Calculated properties

Q: What does rev-vdW-DF2//r2SCAN+rVV10 give for TaCl5 adsorbed on a full inhibitor layer of butanethiol (bound by BuSH → C4H9* + S* + ½ H2; 2.7 per nm²), less one molecule per cell, on clean W(110) surface (1.48 nm² supercell) (remark: not checked against measurements)?
A: The molecular adsorption energy (negative if bound) is -3.08 eV.

Q: What does HSE06-D3(BJ)//r2SCAN+rVV10 give for MoO2Cl2 adsorbed on a full inhibitor layer of (dimethylamino)trimethylsilane (bound by SiMe3(NMe2) + H* → SiC3H9* + C2H7N; 2.8 per nm²), less one molecule per cell, on amorphous SiO₂ with 4.1 OH/nm² (1.45 nm² supercell) (remark: not checked against measurements; one patch of a glass that a learned potential made; the slab has a lower form)?
A: The molecular adsorption energy (negative if bound) is -0.57 eV.

Q: What does optB88-vdW//r2SCAN+rVV10 give for tricarbonyl(trimethylenemethane)ruthenium adsorbed on a full inhibitor layer of CF3COOH (bound by CF3COOH → C2O2F3* + ½ H2; 6.3 per nm²), less one molecule per cell, on clean Ru(0001) surface (1.57 nm² supercell) (remark: not checked against measurements)?
A: The molecular adsorption energy (negative if bound) is -0.44 eV.

Task: estimate the r2SCAN+rVV10 result for tetrakis(ethylmethylamido)hafnium adsorbed on a full inhibitor layer of butanal (bound by butanal → C4H8O*; 0.9 per nm²) on a-Si₃N₄ with an areal density of 4.3 per nm² for NH₂ and 4.3 per nm² for NH (1.16 nm² supercell) (remark: not checked against measurements; crowded by its periodic images; one patch of a glass that a learned potential made; the slab has a lower form).
Answer: molecular adsorption energy (negative if bound) -1.30 eV

Task: estimate the optB88-vdW//r2SCAN+rVV10 result for bis(ethylcyclopentadienyl)ruthenium adsorbed on a full inhibitor layer of (dimethylamino)trimethylsilane (bound by SiMe3(NMe2) + H* → SiC3H9* + C2H7N; 2.7 per nm²), less one molecule per cell, on amorphous Al₂O₃ with 7.2 OH/nm² (1.11 nm² supercell) (remark: not checked against measurements; one patch of a glass that a learned potential made; the slab has a lower form).
Answer: molecular adsorption energy (negative if bound) -1.22 eV